Calculated properties

We ran r2SCAN+rVV10 on MgCd4Se5 [R3m] and found that its m* of holes parallel to the (001) plane is 0.75 m_e and its hole eff. mass (c direction) is 12 m_e.
We ran r2SCAN on Pt3AgZn6 [P21/m] and found that its average Bader charge of Pt is -0.85 e, its average Bader charge of Ag is -0.20 e and its average Bader charge of Zn is 0.46 e.